Computed values

With r2SCAN, we obtain for Sr2Hf7O16 (space group R-3) a density of 8.92 g/cm³, an energy above competing phases of 4 meV/atom and a cohesive energy of 7.48 eV/atom.